r2SCAN+rVV10 gives PdNbS3 in No. 71 a maximum atomic magnetic moment μ_max of 0.21 μB, a μ_0M_s of 0.00 T, a Fermi-level spin polarization magnitude of 0.00 % and a FM stabilisation energy against the most favourable competing order of -5 meV per magnetic atom.